Calculated properties

## NbTaSi2P2 (space group P4mm), C-for-P substitution (C_P) (next to 4 Nb, 4 P and 1 Ta), sublattice concentration 1/16
r2SCAN+SOC results
substitution energy: 3.19 eV

## Pd5Ca6 (space group C2/m), Au-for-Pd substitution (Au_Pd) (site 1 of 3), sublattice concentration 1/15
MACE-MPA-0 (machine-learned potential) results
substitution energy: -0.21 eV

## ordered Mg0.25Zn0.75S (space group I-42m), Se-for-S substitution (Se_S), sublattice concentration 1/16
DFT (PBEsol) results
remark: doubtful
substitution energy: 0.39 eV

## Cu4Pd (space group P42/m), Li-for-Cu substitution (Li_Cu) (site 2 of 4), sublattice concentration 1/32
PET-MAD-S 1.6 (machine-learned potential) results
substitution energy: -0.52 eV

## CoYSi (space group P4/nmm), Hf-for-Y substitution (Hf_Y), sublattice concentration 1/8
hybrid DFT (HSE06) results
substitution energy: 0.47 eV

## SnZn6Ag6 (space group C2/m), Mg-for-Zn substitution (Mg_Zn) (site 1 of 2), sublattice concentration 1/12
hybrid DFT (HSE06) results
substitution energy: -0.09 eV

## Ni2PtFe9 (space group P4/mmm), Al-for-Fe substitution (Al_Fe) (next to 8 Fe), sublattice concentration 1/18
PET-OMat-S (machine-learned potential) results
substitution energy: -0.93 eV

## SnFeNb6 (space group Pm-3), Ti-for-Nb substitution (Ti_Nb), sublattice concentration 1/24
optPBE-vdW results
remark: doubtful: it includes the strain energy of another functional's geometry
substitution energy: -0.37 eV

## antiferrodistortive TiSrO3, Cu-for-Ti substitution (Cu_Ti), sublattice concentration 1/8
vdW-DF3-opt2 results
substitution energy: 9.67 eV

## CaCsAt3 (space group P63/mmc), Rb-for-Cs substitution (Rb_Cs), sublattice concentration 1/6
PET-MAD-S 1.6 (machine-learned potential) results
substitution energy: 0.27 eV

## Chevrel-phase Mo3Te4, B-for-Te substitution (B_Te) (3-fold site), sublattice concentration 1/16
r2SCAN+SOC results
substitution energy: 2.99 eV

## Bi2Ge3O9 (space group P63/m), In substituting for Ge, 1 in 6
r2SCAN+D3(BJ) results
remark: doubtful: it includes the strain energy of another functional's geometry
substitution energy: 2.57 eV

## Pt3Al (space group I4/mcm), Ni substituting for Pt (site 1 of 2), 1 in 24
DFT (PBEsol) results
substitution energy: 0.37 eV

## TlBr2I (space group P63/mmc), Cl substituting for I, 1 in 8
SCAN+rVV10 results
remark: doubtful: it includes the strain energy of another functional's geometry
substitution energy: 0.28 eV

## SnPb2MgSe4 (space group P-1), Br-for-Se substitution (Br_Se) (next to 1 Mg, 3 Pb and 2 Sn), sublattice concentration 1/16
DFT-LDA results
remark: doubtful: it includes the strain energy of another functional's geometry
substitution energy: 0.00 eV

## SrP4 (space group P-1), Ca substituting for Sr, 1 in 6
DFT (PBEsol) results
substitution energy: -0.06 eV

## Ga7AlP6As2 (space group Cmm2), Si substituting for As, 1 in 4
DFT (PBEsol) results
substitution energy: 1.36 eV

## InIrCa2N (space group P4/mmm), Rh-for-Ir substitution (Rh_Ir), sublattice concentration 1/6
r2SCAN+rVV10 results
substitution energy: 0.07 eV

## LuLiS2 (space group R-3m), P-for-S substitution (P_S), sublattice concentration 1/14
r2SCAN+D4 results
substitution energy: 3.53 eV

## Pd2Sn (space group Pnma), Mg substituting for Sn, 1 in 8
hybrid DFT (HSE06) results
substitution energy: -0.43 eV

## CaBaLi2P2 (space group P-3m1), Cs-for-Ba substitution (Cs_Ba), sublattice concentration 1/4
DFT (r2SCAN) results
substitution energy: 2.69 eV

## CuPdHf (space group P4/nmm), Co-for-Pd substitution (Co_Pd), sublattice concentration 1/8
PET-OMat-S (machine-learned potential) results
substitution energy: 1.00 eV

## SrBa2S3 (space group P-3m1), La-for-Ba substitution (La_Ba), sublattice concentration 1/18
PET-OMAD-S+D3(BJ) (machine-learned potential) results
substitution energy: 0.05 eV

## Ba2ZnBi2 (space group C2/c), Hg substituting for Zn, 1 in 6
optB88-vdW results
remark: doubtful: it includes the strain energy of another functional's geometry
substitution energy: 0.31 eV

## Sc2ZnO4 (space group Fd-3m), In substituting for Zn, 1 in 4
DFT (r2SCAN) results
substitution energy: 1.52 eV

## In2Ga3Sb5 (space group F222), S substituting for Sb (next to 4 Ga and 2 Sb), 1 in 15
DFT (PBEsol) results
substitution energy: -0.37 eV

## InNi4U (space group F-43m), Cd-for-In substitution (Cd_In), sublattice concentration 1/4
DFT (r2SCAN) results
remark: doubtful: it includes the strain energy of another functional's geometry
substitution energy: 0.17 eV

## Nb4BaO6 (space group P4/mmm), H-for-O substitution (H_O) (6-fold site), sublattice concentration 1/24
DFT (PBEsol) results
substitution energy: 4.06 eV

## Cu6AgIr (space group P4/mmm), Mg-for-Ag substitution (Mg_Ag), sublattice concentration 1/4
PET-MAD-S 1.6 (machine-learned potential) results
substitution energy: -0.46 eV

## W7Ti (space group Im-3m), Mg-for-Ti substitution (Mg_Ti), sublattice concentration 1/4
hybrid DFT (HSE06) results
substitution energy: 3.03 eV

## Sn4ZnCu3Sr2 (space group C222), In-for-Sn substitution (In_Sn) (site 1 of 3), sublattice concentration 1/12
DFT (r2SCAN) results
substitution energy: 0.00 eV

## Ti2CaO4 (space group Cmcm), Cd-for-Ti substitution (Cd_Ti), sublattice concentration 1/12
DFT (r2SCAN) results
substitution energy: 4.04 eV